First-principles data

Crystal; Case; Method; Remark; Result
β-Si3N4; P_{Si}-O_{N}, charge -1, spin 1/2, on the N site with 3 Si at a mean 1.73 Å, about C1 symmetry, nucleus: O with 2 Si at 1.63 Å, part of the defect, 3.57 Å from the atom with the most spin; HSE06 hybrid DFT; this charge is never the stable one; "oxygen-17 hyperfine interaction tensor eigenvalue closest to zero -0.51 MHz; principal component of A(¹⁷O) with the second-largest magnitude -0.55 MHz; principal component of A(¹⁷O) with the largest absolute value -1.13 MHz; core-polarisation term of the isotropic ¹⁷O HFCC 0.02 MHz"
gas-phase dissociative ionization e⁻ + AlMe(NH2) → AlMe⁺ + NH2 + 2 e⁻; -; ωB97M-V//ωB97X-D3(BJ); not checked against measurements; thermochemical threshold at 0 K 10.58 eV